Simulation summary

compound & space group & system & theory & remark & result \\
\hline
(110)-oriented cubic indium nitride surface & - & 14.3-Å-thick slab & GGA-PBE & - & nearest-neighbor distance averaged over all atoms 2.156 Å; film thickness measured between the outermost atomic centers 12.61 Å; min. internuclear distance 2.084 Å \\
W2CoB2 & Immm & (100) surface, 7.9 Å film & GGA-PBEsol & - & nearest-neighbor distance averaged over all atoms 2.054 Å; film thickness measured between the outermost atomic centers 6.322 Å; min. internuclear distance 1.639 Å \\
cobalt indium antimonide (Co$_2$InSb) & P2$_1$, No. 4 & (100) slab, 4.9-Å-thick slab & GGA-PBEsol & - & nearest-neighbor distance averaged over all atoms 2.462 Å; film thickness measured between the outermost atomic centers 3.702 Å; min. internuclear distance 2.355 Å \\
(11$\bar{2}$0)-oriented V$_2$CO surface & R$\bar{3}$m, No. 166 & 5.9-Å-thick slab & GGA-PBEsol & - & nearest-neighbor distance averaged over all atoms 1.956 Å; film thickness measured between the outermost atomic centers 4.637 Å; min. internuclear distance 1.924 Å \\
akimotoite (magnesium metasilicate) & R$\bar{3}$, No. 148 & (0001) slab, 9.1-Å-thick slab & GGA-PBE & - & nearest-neighbor distance averaged over all atoms 1.823 Å; film thickness measured between the outermost atomic centers 7.435 Å; min. internuclear distance 1.758 Å \\
Li-In compound Li$_3$In & I4/mmm, No. 139 & (100) slab, 6.3-Å-thick slab & GGA-PBE & - & nearest-neighbor distance averaged over all atoms 2.866 Å; film thickness measured between the outermost atomic centers 4.391 Å; min. internuclear distance 2.833 Å \\
GeBiSbTe4 & R3m & sheet, 1 layer & rev-vdW-DF2 & - & nearest-neighbor distance averaged over all atoms 2.999 Å; thickness excluding van der Waals radii 11.23 Å; a-axis length 4.271 Å \\
(001)-oriented rock-salt rubidium chloride surface & - & 16.3-Å-thick slab & GGA-PBEsol & - & nearest-neighbor distance averaged over all atoms 3.252 Å; film thickness measured between the outermost atomic centers 13.07 Å; min. internuclear distance 3.238 Å \\
(11$\bar{2}$0)-oriented InAlPSb surface & R3m, No. 160 & 8.4-Å-thick slab & GGA-PBEsol & - & nearest-neighbor distance averaged over all atoms 2.499 Å; film thickness measured between the outermost atomic centers 7.679 Å; min. internuclear distance 2.357 Å \\
(11$\bar{2}$0)-oriented CSi$_3$ surface & R3m, No. 160 & 9.9-Å-thick slab & GGA-PBEsol & - & nearest-neighbor distance averaged over all atoms 2.000 Å; film thickness measured between the outermost atomic centers 9.907 Å; min. internuclear distance 1.829 Å \\
gadolinium yttrium germanide (GdYGe$_2$) & Amm2, No. 38 & (010) slab, 4.3-Å-thick slab & GGA-PBEsol & - & nearest-neighbor distance averaged over all atoms 2.726 Å; film thickness measured between the outermost atomic centers 3.703 Å; min. internuclear distance 2.558 Å \\
Mn-Fe compound MnFe & - & slab cut parallel to the (101) plane, t$_{film}$ ≈ 8 Å, surface ∥ parent {111}_cubic, outermost Mn → Co & GGA-PBEsol & doubtful: the cells may be in different spin or electronic states, so their differences needn't come from the stated change & nearest-neighbor distance averaged over all atoms 2.392 Å; thickness excluding van der Waals radii 5.938 Å; separation between a replacement atom and the closest atom in the rest of the thin film 2.410 Å \\
(001)-oriented α-Sr$_2$VO$_4$ surface & - & 12.8-Å-thick slab & GGA-PBE & - & nearest-neighbor distance averaged over all atoms 2.125 Å; film thickness measured between the outermost atomic centers 10.36 Å; min. internuclear distance 1.913 Å \\
InGaSb2 & Cm & (010) surface, 11.6 Å film & GGA-PBE & - & nearest-neighbor distance averaged over all atoms 2.918 Å; film thickness measured between the outermost atomic centers 9.755 Å; min. internuclear distance 2.840 Å \\
(100)-oriented TiTaGe$_2$Si$_2$ surface & C2, No. 5 & 6.4-Å-thick slab & r²SCAN & - & nearest-neighbor distance averaged over all atoms 2.565 Å; film thickness measured between the outermost atomic centers 4.750 Å; min. internuclear distance 2.506 Å \\
(100)-oriented Si$_5$C surface & Imm2, No. 44 & 7.1-Å-thick slab & GGA-PBEsol & - & nearest-neighbor distance averaged over all atoms 2.005 Å; film thickness measured between the outermost atomic centers 5.884 Å; min. internuclear distance 1.801 Å \\